First-principles data

compound	case	functional	remark	silicon 2p initial-state chemical shift in binding energy, referenced to the perfect host and averaged over the 2 atoms in the highest-valued of 3 distinct sets located 4.0 Å from the centre of the defect [eV]
Si-I	point defect Pd_Si, defect charge of 0	DFT (r2SCAN)	such values missed their lab check; the ground state's spin is unsure; one k-point can split like atoms by about 0.3 eV; the frozen core may make Si's shifts 10 to 20% too large	-0.01